DFT-PBEsol predicts that trigonal scandium indium nitride ScIn$_{3}$N$_{4}$ (No. 156) has a unit-cell edge length a of 3.529 Å, a lattice parameter c of 11.18 Å, a density of 6.138 g/cc, an average distance from each atom to its closest neighbor of 2.127 Å, a shortest center-to-vertex distance in the N coordination polyhedron of 2.083 Å and a first-shell N bond distance (max.) of 2.169 Å.
DFT-PBEsol gives AlB3N2P2 (Amm2) a unit-cell edge length a of 3.075 Å, a lattice parameter b of 5.986 Å, a lattice parameter c of 8.837 Å, a density of 3.050 g/cc and an average distance from each atom to its closest neighbor of 1.772 Å.
PBE+U predicts that orthorhombic iron vanadium aluminum oxide FeVAlO$_{4}$ (No. 74) has a unit-cell edge length a of 5.815 Å, a lattice parameter b of 6.017 Å and a lattice parameter c of 8.568 Å.
DFT-PBE gives hexagonal Sr$_{3}$Mg$_{3}$FeBi$_{4}$ intermetallic (No. 186) a unit-cell edge length a of 9.995 Å and a lattice parameter c of 8.034 Å.
DFT-PBE gives monoclinic titanium platinum silicide Ti$_{4}$PtSi$_{3}$ (No. 6) (-1.5% uniaxial strain along [001]) a unit-cell edge length a of 5.091 Å, a lattice parameter b of 3.727 Å, a lattice parameter c of 6.586 Å, a density of 6.256 g/cc, an average distance from each atom to its closest neighbor of 2.516 Å and a shortest center-to-vertex distance in the Pt coordination polyhedron of 2.443 Å.
DFT (LDA) predicts that hexagonal CoPd$_{3}$ intermetallic (No. 187) (at 2 GPa) has a unit-cell edge length a of 2.661 Å, a lattice parameter c of 17.24 Å, a density of 11.88 g/cc, an average distance from each atom to its closest neighbor of 2.588 Å and an average of the 12 shortest interatomic distances from the Co site of 2.606 Å.
DFT (r2SCAN) gives CaZrO3 (Cm) (-0.8% biaxial strain in the (010) plane) a unit-cell edge length a of 13.98 Å, a lattice parameter b of 3.382 Å, a lattice parameter c of 8.387 Å, a density of 4.586 g/cc, an average distance from each atom to its closest neighbor of 2.091 Å and a shortest center-to-vertex distance in the Zr coordination polyhedron of 1.946 Å. In the lab, unstrained CaZrO3 (perovskite type, Pnma) shows a density of 4.621 g/cm³ (X-ray cell volume).
PBE+U predicts that Sr2FeGe2O7 (P-421m) has a unit-cell edge length a of 8.373 Å and a lattice parameter c of 5.370 Å.
r2SCAN+D3(BJ) predicts that monoclinic In$_{7}$GaTe$_{4}$Se$_{4}$ (No. 6) (+1% uniaxial strain along [100]) has a unit-cell edge length a of 7.238 Å, a lattice parameter b of 4.132 Å, a lattice parameter c of 17.27 Å, a density of 5.464 g/cc, an average distance from each atom to its closest neighbor of 2.686 Å and a shortest center-to-vertex distance in the Ga coordination polyhedron of 2.516 Å.
DFT-PBE predicts that trigonal magnesium copper zinc oxide MgCuZn$_{4}$O$_{6}$ (No. 156) (at 4 GPa) has a unit-cell edge length a of 3.249 Å, a lattice parameter c of 15.63 Å, a density of 5.175 g/cc, an average distance from each atom to its closest neighbor of 1.971 Å, a shortest center-to-vertex distance in the Mg coordination polyhedron of 1.958 Å and a first-shell Mg bond distance (max.) of 1.981 Å.
DFT-PBE predicts that monoclinic scandium indium nitride Sc$_{5}$InN$_{6}$ (No. 12) (+1.6% biaxial strain in the (001) plane) has a unit-cell edge length a of 16.95 Å, a lattice parameter b of 3.276 Å, a lattice parameter c of 5.541 Å, a density of 4.868 g/cc, an average distance from each atom to its closest neighbor of 2.240 Å and a shortest center-to-vertex distance in the N coordination polyhedron of 2.208 Å.
DFT-PBE gives cubic copper dioxide (No. 227) (at 8 GPa) a unit-cell edge length a of 7.992 Å, a density of 4.972 g/cc, an average distance from each atom to its closest neighbor of 1.918 Å, a shortest center-to-vertex distance in the Cu coordination polyhedron of 1.918 Å, a first-shell Cu bond distance (max.) of 1.918 Å and a relative change in volume ΔV/V$_{0}$ of -9.951 %.